Computed values

In2Ga2BAs5 in I-4m2, +1.5% uniaxial strain along [110] | r2SCAN meta-GGA | average lateral strain: -0.454 %
Cs$_2$LiSb in No. 216 | HSE06 hybrid DFT | calculated minimum direct band gap: 1.536 eV
Mg$_5$SeS$_2$Te$_2$ in No. 44 | r2SCAN meta-GGA | mean atomic volume: 27.4 Å³ per atom
NaTlS$_3$ in No. 8 | r2SCAN meta-GGA | calculated band gap: 1.34 eV
ZrNb$_3$Al$_2$C$_2$ in No. 156 | DFT (PBEsol) | mean atomic volume: 14.9 Å³ per atom
Cu3Ni in I4/mmm | r2SCAN meta-GGA | phonon-induced electrical resistivity parallel to the basal plane at room temperature: 2.509 μΩ cm | phonon contribution to the c-axis resistivity at room temperature: 2.050 μΩ cm | electron-phonon coupling strength λ: 0.083 | electron mean free path at room temperature: 36.67 nm; vs experiment: Cu0.75Ni0.25 (alloy, Fm-3m): resistivity = 30.6 μΩ cm (polycrystal, 293 K, annealed, nominal composition)
Pd3Ga2 in I4/mmm | PET-OMat-S (machine-learned potential) | mean atomic volume: 15.1 Å³ per atom
Ag$_2$ZnGeSeTe$_3$ in No. 8 | r2SCAN+SOC | mean atomic volume: 29.1 Å³ per atom
MgThN$_2$ in No. 59 | DFT (PBEsol) | Debye temperature from elastic wave velocities: 360.4 K
LaPd$_4$Zn in No. 65 | MACE-MPA-0 (machine-learned potential) | mean atomic volume: 18.6 Å³ per atom
K$_2$Na$_2$TiTe$_4$ in No. 21, (100) in-plane biaxial strain of +2% | DFT (PBEsol) | E$_{strained}$ − E$_{unstrained}$: 1.300 meV atom⁻¹ | average in-plane stress (tensile positive): 0.259 GPa
Ta$_5$Mo$_3$ in No. 123 | EAM (force field) | polycrystalline shear modulus in the Voigt-Reuss-Hill approximation: 80.99 GPa | Young's modulus E in the Hill approximation: 215.2 GPa | C$_{11}$: 289.5 GPa | C$_{12}$: 168.8 GPa | C$_{13}$: 166.2 GPa | C$_{33}$: 304.8 GPa